| formula | case | method | remark | result |
|---|---|---|---|---|
| bare C54-TiSi2(001) | surface Si atom (bonded to 2 Si and 4 Ti, and to O of the adsorbate; level with the adsorbate-free surface's top heavy atom) beside intact adsorbed O2, coverage 0.64 per nm² | r2SCAN+rVV10 | the thin slab distorts; the surface is metastable, as it has a lower form; at best metastable, as a reacted form is lower | shortest Si–Si bond length 2.54 Å; longest Si–Si bond length 2.56 Å; shortest Si–Ti bond length 2.60 Å; Si-Ti bond length (max) 2.88 Å; r(Si_surf–O_ads) 1.73 Å |
| bare Si(100) slab with p(2×2) dimer buckling | surface Si atom (bonded to 3 Si, and to Al of the adsorbate; 0.2 Å below the adsorbate-free surface's top heavy atom; one of 2 alike) beside reacted AlMe2Cl (split into CH3AlCl (on Si) and CH3 (on Si)), surface coverage 0.85 nm⁻² | r2SCAN+rVV10 | other products may be lower | shortest Si–Si bond length 2.36 Å; longest Si–Si bond length 2.41 Å; r(Si_surf–Al_ads) 2.55 Å |